Calculated properties

An O atom (neighbours Ga at 1.88 Å (which has 5 O), In at 2.04 Å (5 O), In at 2.18 Å (4 O); 3.87 Å from the defect) at an O vacancy with one H 3.1 Å away (charge -1; as H on metal; the missing O was bonded to 1 In, 1 Ga and 2 Zn; the metals nearest to the vacant site are In at 1.7 Å, In at 2.1 Å, Zn at 2.2 Å, Ga at 2.7 Å and Zn at 3.2 Å) in amorphous 1:1:2 indium-gallium-zinc oxide was studied in r2SCAN meta-GGA (remark: such values missed their lab check; a learned potential made the glass; metals trap two of the electrons, and in HSE06 such forms are almost never as stable as charge +1; includes a lasting rearrangement of the glass), where its ¹⁷O quadrupolar coupling constant C_Q equals 3.45 MHz and its EFG asymmetry parameter η equals 0.57. Within r2SCAN ΔSCF, an N atom (bonded to 2 Ti at 2.10 to 2.16 Å and 3 Zr at 2.16 to 2.26 Å; 2.4 Å from the defect's centre; 1.3 Å outside the electrode's outer plane that the polarization points towards) at a Ti vacancy (in the electrode's outer plane that the polarization points towards) in a stack of orthorhombic Hf$_{0.5}$Zr$_{0.5}$O$_2$ thin film between (111)-oriented TiN electrodes (remark: atoms' shifts narrowly missed their lab check; one small model of the interface; atoms move off their sites; the stack's own moments are left out) is found to have a N 1s core-level shift relative to the same atom in the defect-free structure of -0.57 eV. a Si vacancy near the interface of SiO2 on Si0.75Ge0.25(110) strained to Si (2.9 Å into the Si0.75Ge0.25 from interface 1, at a site bonded to 2 Ge + 2 Si) was studied in HSE06 hybrid DFT (remark: one site in one model; its rebonding leaves an atom further out short of a bond), where its net spin magnetic moment in charge state 0 equals 0.00 μ_B and its shortest Ge-Ge distance across the vacancy in charge state 0 equals 3.50 angstrom. Within r2SCAN+rVV10, Pca2₁ HfO$_2$ with 6.25% Gd on cation sites, compensated by vacancies on 1.56% of O sites ((001) film at -1% biaxial strain, one quasi-random Hf30Gd2O63 cell, uniform polarization reversal with oxygen crossing the cation planes, through Pbcm) (remark: 4f levels left out) is found to have a transition-state volume per cation of 32.65 Å³ and a computed VBM–CBM gap (at the transition state) of 3.83 eV. near-surface diffusion of F away from the bulk in Si/Ti-terminated TiSi(210) (axes b < c < a, the most weakly bound atom of an adsorbed layer of 5.1 F atoms/nm² (5 per cell), with the others left on the surface, from its most stable site 2.15 to 4.3 Å deep to that up to 2.15 Å deep) was studied in r2SCAN+rVV10 + harmonic transition-state theory on rescaled rev-vdW-DF2 geometries and vibrations (remark: not checked against measurements), where its log₁₀ rate constant (s⁻¹) at 200 °C equals 2.6, its log₁₀ rate constant (s⁻¹) at 300 °C equals 4.4 and its log₁₀ rate constant (s⁻¹) at 400 °C equals 5.7. Within harmonic transition-state theory on RPBE//rev-vdW-DF2, the reaction tmeda* → CH3N(CH2)CH2CH2N(CH3)CH3* + H* on Al-terminated Ni2Al3(10-11) (tmeda: tetramethylethylenediamine) is found to have a log10 k$_{fwd}$ (s⁻¹) at 200 °C of 0.1, a log10 k$_{fwd}$ (s⁻¹) at 300 °C of 2.3, a log10 k$_{fwd}$ (s⁻¹) at 400 °C of 3.9, a log10(k$_{rev}$/s⁻¹) at 300 °C, per site at unit coverages of -2.8 and a log₁₀ of the surface reaction probability per collision from the gas phase at 300 °C of -16.2. Within DD-PBE0 on HSE06 geometries, N on P's site next to O on P's site in zinc-blende GaP in F-43m (charge 0, spin 1/2, about Cs symmetry, nucleus: P with 4 Ga at 2.36 Å, 6.02 Å from the atom with the most spin, mean of 2 alike) is found to have a N↑ − N↓ in the atom's Voronoi cell of 0.015 electrons. thermal ALD of CuAl2 on Al/Cu-terminated θ-CuAl2(101) from Cu(hfac)(cod), then Al(CH3)3 (doses: 10 Pa for 2 s then 100 Pa for 10 s, with 5 s purges, cod: 1,5-cyclooctadiene, hfac: hexafluoroacetylacetonate) was studied in a mean-field microkinetic model on rev-vdW-DF2 (worse than guessing on published processes) (remark: this model missed its lab check; the precursor already loosens a ligand as it lands; the model has no sink for the precursor's carbon, so any that stays limits growth; saturation is unsure, as dense layers rebuild the surface; no growth of CuAl2, with solid AlF3 favoured; that may be false, as this functional puts deposition too far uphill; the co-reactant alone keeps depositing its own metal), where its net growth per cycle of aluminum at a deposition temperature of 200 °C equals 0.00 atoms/nm² and its net growth per cycle of copper at a deposition temperature of 200 °C equals 0.00 atoms/nm². Within PBEsol on r2SCAN+rVV10 geometries, a t-ZrO$_2$ (110) slab in vacuum (P42/nmc, 6 cation layers) (indexed on a 3.6 × 3.6 × 5.2 Å cell, with 1 × (O replaced by 2 Cl) on each face per 26 Å² cell) (remark: not checked against measurements; the bare film is only metastable; it may have no barrier to the lower form; only metastable) is found to have a total-energy change per oxygen atom of the bare film replaced by 2 Cl, with uptake of HCl and release of H$_2$O (exothermic if negative) of -1.395 eV. Within a mean-field microkinetic model on rev-vdW-DF2 (worse than guessing on published processes), thermal ALD of CoSi$_2$ on Co/Si-terminated CoSi$_2$(110) using CoCl$_2$ and then SiH$_3$N(CH$_3$)$_2$ (doses: 10 Pa for 2 s then 100 Pa for 10 s, with 5 s purges) (remark: this model missed its lab check; growth may be false or begin too cold, as the functionals may put it too far downhill; growth from the precursor alone may be false; some by-products' volatility is assumed; saturation is unsure, as dense layers rebuild the surface; self-limited growth, off the film's composition, with solid C favoured; the amount may depend on the film's assumed reach) is found to have a net growth per cycle of cobalt at a deposition temperature of 300 °C of 21 atoms/nm² and a net growth per cycle of silicon at a deposition temperature of 300 °C of 20 atoms/nm². An ordered monolayer of the amine C6H7N (R-NH2 → RNH2*, R = phenyl) on bare tetragonal SrTiO3(001), TiO2-ended was studied in BEEF-vdW on rev-vdW-DF2 geometries (remark: not checked against measurements; a small difference, which magnifies errors), where its reaction energy per additional molecule as coverage goes from 2.20 to 3.30 nm⁻² (negative if favourable) equals -0.8 eV. Within PBE0-D3(BJ)//ωB97X-D3(BJ), the gas-phase oxidative addition TaHCp2 + N2H4 → TaH(NH2)2Cp2 (remark: the same calculation in ωB97M-V missed its lab check on transition metals' reaction enthalpies; strong spin-orbit coupling is left out) is found to have an enthalpy change from reactants to products at 298 K of -240.6 kJ/mol.